Simulation summary

| Compound | Symmetry | Case | Functional | Remark | Result |
|---|---|---|---|---|---|
| Co2Fe7 | P-3m1 | - | SOGGA11 | - | density of electronic states g(E) within roughly 0.2 eV on either side of the Fermi level 0.585 states/eV per atom; spin polarization around the Fermi energy -4.92 %; max. atomic spin moment ms 2.622 μB |
| Ni4CoY2Si3 | P-4m2 | - | TPSS | - | density of electronic states g(E) within roughly 0.2 eV on either side of the Fermi level 0.736 states/eV per atom; spin polarization around the Fermi energy -11.09 %; max. atomic spin moment ms 1.638 μB |
| InNbHfC | P-3m1 | - | PBEsol | - | density of electronic states g(E) within roughly 0.2 eV on either side of the Fermi level 0.293 states/eV per atom; modulus of rigidity (Hill average) 105.6 GPa; Hill Young's modulus EH 258.5 GPa; second-order elastic constant C11 307.7 GPa; second-order elastic constant C12 79.44 GPa; second-order elastic constant C13 89.51 GPa |
| Sn3Al3Cu4 | P3m1 | - | LAK | doubtful | density of electronic states g(E) within roughly 0.2 eV on either side of the Fermi level 0.250 states/eV per atom |
| 1T-TiTe2 | P-3m1 | - | LDA | - | density of electronic states g(E) within roughly 0.2 eV on either side of the Fermi level 0.512 states/eV per atom; ⟨vF⟩ 4.006 10⁵ m/s |
| MoTaAsP | Imm2 | uniaxial strain ε = +1.5% along [100] | PBEsol | - | density of electronic states g(E) within roughly 0.2 eV on either side of the Fermi level 0.381 states/eV per atom; ⟨vF⟩ 4.861 10⁵ m/s; E_strained − E_unstrained 2.933 meV/atom; applied uniaxial stress (σ > 0 for tension) 3.997 GPa |
| La3RuSn | Pm-3m | at 2 GPa | r2SCAN | - | density of electronic states g(E) within roughly 0.2 eV on either side of the Fermi level 0.500 states/eV per atom |
| Ni2Zr3HfGe2Si2 | Cm | under 2.5 GPa | r2SCAN+rVV10 | - | density of electronic states g(E) within roughly 0.2 eV on either side of the Fermi level 0.539 states/eV per atom |